Computed values

crystal; system; method; result
ScBiSb2Te6; sheet; DFT-PBEsol; "mean in-plane Young's modulus of the sheet 52.99 N/m; energy of mixing from BiSbTe3 and ScSbTe3 as such sheets -0.077 meV/atom"
Mo4Se3STe4; atomically thin sheet; Stillinger-Weber (force field); mean in-plane Young's modulus of the sheet 84.99 N/m